Computed values

Pd$_{7}$Pb [I4/mmm] by PET-OMAD-S (machine-learned potential) => lowest optical phonon at the zone centre (negative if imaginary) 85.30 cm⁻¹
MgLaMn$_{2}$Al [I$\bar{4}$m2] by hybrid DFT (HSE06) (remark: doubtful: it relaxed to a cell whose proportions differ from the given one's by over 8%) => elastic constant C13 43.36 GPa, elastic constant C33 68.89 GPa, elastic constant C44 32.67 GPa, largest spin moment on one atom 4.558 μB, Poisson's ratio (Hill average) 0.329, longitudinal speed of sound in a polycrystal 4.258 km/s
Ga5PAs3Sb [R3m] by PET-OMAD-S (machine-learned potential) => lowest optical phonon at the zone centre (negative if imaginary) 38.06 cm⁻¹
HfO [P$\bar{6}$2m] by DFT (r2SCAN) => highest zone-centre vibration of the computed cell 558.7 cm⁻¹
Hf$_{2}$TiN$_{2}$ [R$\bar{3}$m], strained +3.38% in shear between [0001] and [1$\bar{1}$00] by PET-OMAD-S (machine-learned potential) (remark: without LO-TO splitting) => top optical phonon 571 cm⁻¹
YbHgSn [P6$_{3}$mc], +2% isotropic strain within the (0001) plane by r2SCAN+SOC => volume 26.0 Å³ per atom
Ba$_{3}$NP [P6$_{3}$/mmc] by DFT (PBEsol) => hole mass (harmonic mean over directions) 0.277 m_e
CsAsSTe [R3m] by DFT (LDA) (remark: doubtful) => hole mass (harmonic mean over directions) 0.456 m_e